KVCl6 [F-43m], neutral Cl vacancy, 32-atom cell / r2SCAN+rVV10 / net spin moment of the cell: 1 μB / largest spin moment on one atom: 0.712 μB
HfSeTe [P-3m1] / r2SCAN+rVV10 (remark: doubtful: it includes the strain energy of another functional's geometry) / energy of formation: -1.26 eV/atom
Cs6AlSb3 [P2_1/m], (010) facet, 12.9 Å film / HSE12s / ionization energy: 2.33 eV
Ba2NiTe4O10Cl2 [P-1], As substituting for O (site 5 of 5), 1 in 20 / PBEsol / substitution energy: 4.36 eV
Ni3Cu3Al2 [R3m], Al_Cu^{0} (next to 4 Al, 1 Cu and 3 Ni), 32-atom cell / r2SCAN+rVV10 / density of states within about 0.4 eV of the Fermi level: 0.478 states/eV per atom
ScAgZn2 [F-43m], V_Sc^{0}, 32-atom cell, from the pure elements / PET-OMAD-S (machine-learned potential) / defect formation energy: 1.00 eV
titanium monosilicide (TiSi) [C2/c] / r2SCAN / bulk modulus: 154 GPa
K2ScTlI6 [R3], Tl_I^{0} (site 1 of 2), 30-atom cell / LDA / net spin moment of the cell: 0.090 μB / largest spin moment on one atom: 0.188 μB